Task: estimate the RPBE//rev-vdW-DF2 result for MoCl5 on Mo(110) with 5.3 preadsorbed CO per nm² (1.12 nm² cell) (remark: the same calculation in rev-vdW-DF2 missed its lab check on clean surfaces; an adsorbed state may be short-lived; it may split as it lands).
Answer: chemisorption or physisorption energy (negative if bound) -3.55 eV and change in E_ads with respect to the pristine surface (positive = less strongly bound) 0.54 eV

Task: estimate the r2SCAN+rVV10//rev-vdW-DF2 result for SiH4/Mo3Si(110) (Si-terminated, Si precoverage 17.7 nm⁻²) (1.35 nm² cell) (remark: the same calculation in rev-vdW-DF2 missed its lab check on clean surfaces; the search may have missed a lower arrangement of the layer).
Answer: chemisorption or physisorption energy (negative if bound) -0.32 eV

Q: What does optB88-vdW//rev-vdW-DF2 give for NH3 adsorbed on the Ir (100) facet (remark: the same calculation in rev-vdW-DF2 missed its lab check)?
A: The chemisorption or physisorption energy (negative if bound) is -1.37 eV.

Q: What does rev-vdW-DF2//r2SCAN+rVV10 give for WCl5 adsorbed on bare rutile TiO2(110) (coverage 0.87 per nm², intact) (remark: not checked against measurements; the gap nearly closes, so it's sensitive to the cell and method; depends on the slab's thickness; at best metastable, as a reacted form is lower in r2SCAN+rVV10)?
A: The E_slab+ads − E_slab − E_ads,free is -1.29 eV.

Q: What does r2SCAN+rVV10 give for GaEt3 adsorbed on bare GaAs(110) (coverage 0.74 per nm², intact) (remark: this method missed its lab check; at best metastable, as a reacted form is lower in r2SCAN+rVV10)?
A: The E_slab+ads − E_slab − E_ads,free is -1.30 eV.

Q: What does RPBE//rev-vdW-DF2 give for H2O2 on the (111) surface of rhodium precovered with 6.0 chlorine atoms per nm² (1.01 nm² cell) (remark: the same calculation in rev-vdW-DF2 missed its lab check on clean surfaces; an adsorbed state may be short-lived)?
A: The chemisorption or physisorption energy (negative if bound) is -0.01 eV and the change in E_ads with respect to the pristine surface (positive = less strongly bound) is 0.06 eV.

Q: What does HSE06-D3//r2SCAN+rVV10 give for RuO4 on the 2×1 reconstructed Si(100) surface terminated by one F per dimer atom (coverage 0.85 per nm², intact) (remark: not checked against measurements; at best metastable, as a reacted form is lower in r2SCAN+rVV10)?
A: The E_slab+ads − E_slab − E_ads,free is -0.53 eV.

Task: estimate the RPBE//rev-vdW-DF2 result for Co(CO)3(NO) on CoSi2(111) with Si termination and an H precoverage of 8.1 per nm² (1.12 nm² cell) (remark: the same calculation in rev-vdW-DF2 missed its lab check on clean surfaces; the layer rearranges into a lower form than its reference).
Answer: chemisorption or physisorption energy (negative if bound) 0.21 eV and change in E_ads with respect to the pristine surface (positive = less strongly bound) 0.00 eV

Task: estimate the RPBE//rev-vdW-DF2 result for Ru(CO)4 adsorbed on Al-terminated RuAl(100) precovered with 7.4 CO per nm² (1.07 nm² cell) (remark: the same calculation in rev-vdW-DF2 missed its lab check on clean surfaces; an adsorbed state may be short-lived).
Answer: chemisorption or physisorption energy (negative if bound) -0.21 eV

Task: estimate the rev-vdW-DF2 result for Mo((CH3)3CN)2(N(CH3)2)2 adsorbed on Si-terminated tetragonal MoSi2(112) precovered with 19.4 Mo per nm² (1.65 nm² cell) (remark: this method missed its lab check on clean surfaces; an adsorbed state may be short-lived).
Answer: chemisorption or physisorption energy (negative if bound) -6.08 eV and change in E_ads with respect to the pristine surface (positive = less strongly bound) -3.00 eV

Q: What does optB88-vdW//rev-vdW-DF2 give for SiH4 adsorbed on Ni/Si-terminated NiSi(111) precovered with 1.3 iPr-amd per nm² (1.54 nm² cell, iPr-amd: N,N'-diisopropylacetamidinate) (remark: the same calculation in rev-vdW-DF2 missed its lab check on clean surfaces; an adsorbed state may be short-lived)?
A: The chemisorption or physisorption energy (negative if bound) is -0.42 eV.

Q: What does rev-vdW-DF2 give for Si-terminated HfSi(210) (lattice constants b < c < a) with adsorbed SiCl3F (remark: this method missed its lab check)?
A: The chemisorption or physisorption energy (negative if bound) is -0.61 eV and the reaction energy of formation from gaseous HF, SiH4, HCl and H2 is -4.24 eV.

Q: What does r2SCAN+rVV10 give for EtOH adsorbed on Ge(111), with one H on each top Ge atom (coverage 0.80 per nm², intact) (remark: not checked against measurements)?
A: The E_slab+ads − E_slab − E_ads,free is -0.23 eV.

Q: What does r2SCAN+rVV10 give for O2 on chlorinated α-Al2O3(0001) whose surface carries 5.1 terminal Cl and 5.1 bridging OH groups per square nanometre (coverage 0.73 per nm², intact) (remark: not checked against measurements)?
A: The E_slab+ads − E_slab − E_ads,free is -0.08 eV.

Task: estimate the rev-vdW-DF2 result for RuCl2(CO)3 on the (0001) surface of ruthenium precovered with 13.8 aluminum atoms per nm² (1.02 nm² cell) (remark: this method missed its lab check on clean surfaces; an adsorbed state may be short-lived; it may split as it lands).
Answer: chemisorption or physisorption energy (negative if bound) -3.50 eV and change in E_ads with respect to the pristine surface (positive = less strongly bound) 1.33 eV

Task: estimate the vdW-DF2 result for EtSH adsorbed on Cu(100), with half a layer of Cl in fourfold hollows (c(2×2)) (coverage 0.99 per nm², intact) (remark: not checked against measurements).
Answer: E_slab+ads − E_slab − E_ads,free -0.32 eV

Q: What does RPBE//rev-vdW-DF2 give for CH3N(CH3)CH2CH2NCH2/NiAl(100) (Al-terminated) (remark: the same calculation in rev-vdW-DF2 missed its lab check)?
A: The chemisorption or physisorption energy (negative if bound) is -1.82 eV and the formation energy (gas-phase references: CH4, NH3, H2) is 5.39 eV.

Q: What does r2SCAN+rVV10 give for Si2Cl6 on Si0.5Ge0.5(100) where every dimer has OH on its Si atom and H on its Ge atom, these alternating sides along the row (coverage 0.82 per nm², intact) (remark: not checked against measurements; one random arrangement of the alloy)?
A: The E_slab+ads − E_slab − E_ads,free is -0.62 eV.

Task: estimate the ωB97M-V//r2SCAN+rVV10 result for MoF6 adsorbed on aminated monoclinic HfO2(001), with 3.8 bridging NH2 and 3.8 bridging OH per nm² (coverage 0.95 per nm², intact) (remark: not checked against measurements; the surface is metastable, as it has a lower form; at best metastable, as a reacted form is lower in r2SCAN+rVV10).
Answer: E_slab+ads − E_slab − E_ads,free -1.39 eV

Task: estimate the ωB97M-V//r2SCAN+rVV10 result for Hf(NEtMe)4 adsorbed on bare bixbyite In2O3(111) (coverage 0.56 per nm², intact) (remark: not checked against measurements).
Answer: E_slab+ads − E_slab − E_ads,free -3.32 eV

Q: What does RPBE//rev-vdW-DF2 give for adsorbed SiH3CH3 on the silicon-terminated (10-12) surface of TaSi2 already bearing 3.9 N(CH3)2 per square nanometer (1.53 nm² cell) (remark: the same calculation in rev-vdW-DF2 missed its lab check on clean surfaces; an adsorbed state may be short-lived)?
A: The chemisorption or physisorption energy (negative if bound) is 0.20 eV.

Q: What does HSE06-D3//r2SCAN+rVV10 give for SiH2Cl2 adsorbed on fluorinated wurtzite ZnO(0001), with 5.6 bridging F per nm² (coverage 0.92 per nm², intact) (remark: not checked against measurements; the slab has an unscreened polarization field; at best metastable, as a reacted form is lower in r2SCAN+rVV10; a bond of the surface opens)?
A: The E_slab+ads − E_slab − E_ads,free is -1.21 eV.

Task: estimate the RPBE-D3//r2SCAN+rVV10 result for OH adsorbed on β-Si3N4(10-10) with 4.5 NH2 and 4.5 NH per nm² (coverage 0.76 per nm², intact) (remark: not checked against measurements; at best metastable, as a reacted form is lower in r2SCAN+rVV10; a bond of the surface opens).
Answer: E_slab+ads − E_slab − E_ads,free -1.26 eV

Task: estimate the RPBE-D3//r2SCAN+rVV10 result for CF4 adsorbed on a free monolayer of WSe2 (coverage 0.66 per nm², intact) (remark: not checked against measurements).
Answer: E_slab+ads − E_slab − E_ads,free -0.13 eV

Q: What does r2SCAN+rVV10//rev-vdW-DF2 give for TiCl4 on Al3Ti(110) with Al termination and an H precoverage of 17.1 per nm² (1.4 nm² cell) (remark: the same calculation in rev-vdW-DF2 missed its lab check on clean surfaces; an adsorbed state may be short-lived; the search may have missed a lower arrangement of the layer)?
A: The chemisorption or physisorption energy (negative if bound) is -1.59 eV.

Task: estimate the ωB97M-V//r2SCAN+rVV10 result for EtSH adsorbed on amorphous Ta2O5 with 4.7 OH per nm² (coverage 0.79 per nm², intact) (remark: not checked against measurements; one small patch, and a learned potential made the glass; the surface is metastable, as it has a lower form).
Answer: E_slab+ads − E_slab − E_ads,free -0.95 eV

Task: estimate the RPBE-D3//r2SCAN+rVV10 result for RuCp2 adsorbed on bare rutile GeO2(110) (coverage 0.93 per nm², intact) (remark: not checked against measurements; depends on the slab's thickness).
Answer: E_slab+ads − E_slab − E_ads,free -0.77 eV

Q: What does r2SCAN+rVV10 give for ZrCp(NMe2)3 adsorbed on bare GaN(10-10) (coverage 0.55 per nm², intact) (remark: not checked against measurements; partly dissociated, with a bond stretched by over 18%)?
A: The E_slab+ads − E_slab − E_ads,free is -3.85 eV.

Task: estimate the rev-vdW-DF2 result for RhF6 adsorbed on Si-terminated MnP-type RhSi(011) (axes b < a < c) precovered with 7.6 I per nm² (1.58 nm² cell) (remark: this method missed its lab check on clean surfaces; the layer rearranges into a higher form than its reference, and a lower one may exist).
Answer: chemisorption or physisorption energy (negative if bound) -4.46 eV

Task: estimate the rev-vdW-DF2 result for adsorbed Si2Cl6 on the Si-terminated (111) surface of C54-phase TiSi2 at a CH3 precoverage of 8.8 nm⁻² (1.36 nm² cell) (remark: this method missed its lab check on clean surfaces; the surface itself rearranges; may include a further rebuilding of the surface).
Answer: chemisorption or physisorption energy (negative if bound) -0.43 eV and change in E_ads with respect to the pristine surface (positive = less strongly bound) 0.06 eV

Task: estimate the RPBE//rev-vdW-DF2 result for Al(C2H5)2Cl adsorbed on Al/Cu-terminated θ-CuAl2(101) (remark: the same calculation in rev-vdW-DF2 missed its lab check).
Answer: chemisorption or physisorption energy (negative if bound) -0.39 eV and energy of formation from Al(s), CH4(g), HCl(g) and H2(g) 1.74 eV

Task: estimate the r2SCAN+rVV10 result for HCOOH on clean Pt(111) (coverage 0.94 per nm², intact) (remark: this method missed its lab check).
Answer: E_slab+ads − E_slab − E_ads,free -0.77 eV